We ran PBE on Mg2Cd3ZnTe6 (C222) (uniaxial [100] strain of +1%, laterally clamped) and found that its electron effective mass is 0.10 m_e.

When BaFe2Al9 (P6/mmm) (under biaxial strain of -1.5% in the (0001) plane, other dimensions fixed) is calculated with MS2 (remark: doubtful), the density of states within about 0.4 eV of the Fermi level is 0.505 states/eV per atom.

When Ga4P2AsSb (R3m) (fixed In4P2AsSb cell) is calculated with r2SCAN, the lowest optical phonon at the zone centre (negative if imaginary) is 46.96 cm⁻¹.

When VRh2Sn (I4/mmm) is calculated with LDA, the magnetic moment is 0.31 μB/atom.